Calculated properties

PET-OMat-S (machine-learned potential) run on Mg2CdZn3Te6 in P3m1 finished: lowest optical-branch frequency at the BZ center (negative for an imaginary mode) = 20.89 cm⁻¹
HISS run on A15 Mo3Si in Pm-3n finished: lowest optical-branch frequency at the BZ center (negative for an imaginary mode) = 157.3 cm⁻¹
PBEsol run on Sr4ZnCdBi4 in Cm, biaxially strained by +3.6% in the (001) plane finished: lowest optical-branch frequency at the BZ center (negative for an imaginary mode) = 37.91 cm⁻¹
PBE0 run on LiHg2BSe4 in I-4 finished: lowest optical-branch frequency at the BZ center (negative for an imaginary mode) = 32.67 cm⁻¹
PET-OMat-S+D3(BJ) (machine-learned potential) run on SbS in P-3m1, under +2.25% shear between [11-20] and [0001] finished: lowest optical-branch frequency at the BZ center (negative for an imaginary mode) = 16.61 cm⁻¹
HSE06 run on Cd2GeTe4 in I-4 finished: lowest optical-branch frequency at the BZ center (negative for an imaginary mode) = 45.15 cm⁻¹
PBEsol run on Ti5VNiPd in Pmm2, +1.5% biaxial strain in the (100) plane finished: lowest optical-branch frequency at the BZ center (negative for an imaginary mode) = 142.3 cm⁻¹
PET-MAD-S 1.6 (machine-learned potential) run on Pb4SSe2Te in P4/mmm, +1% (001) biaxial strain, out-of-plane dimension fixed finished: lowest optical-branch frequency at the BZ center (negative for an imaginary mode) = -79.64 cm⁻¹
r2SCAN run on BaSr2Y in P4/mmm finished: lowest optical-branch frequency at the BZ center (negative for an imaginary mode) = 47.85 cm⁻¹
PBEsol run on KNa2BP2 in I4/mmm finished: lowest optical-branch frequency at the BZ center (negative for an imaginary mode) = 55.83 cm⁻¹, average high-frequency dielectric constant = 4.711, n_avg (long-wavelength limit, mean over directions) = 2.170
PET-OMAD-S (machine-learned potential) run on WSe3 in Pm-3m, biaxially strained by +1.6% in the (001) plane finished: lowest optical-branch frequency at the BZ center (negative for an imaginary mode) = -61.28 cm⁻¹
r2SCAN run on Ag3TaS3Te in R3m finished: lowest optical-branch frequency at the BZ center (negative for an imaginary mode) = 38.49 cm⁻¹, mean κ_lat (T = 300 K) = 1.804 W m⁻¹ K⁻¹, in-plane (⊥ c) lattice thermal conductivity at room temperature = 1.875 W m⁻¹ K⁻¹, κ_L along the c axis at room temperature = 1.663 W m⁻¹ K⁻¹, average lattice thermal conductivity of the isotopically pure crystal at room temperature = 1.810 W m⁻¹ K⁻¹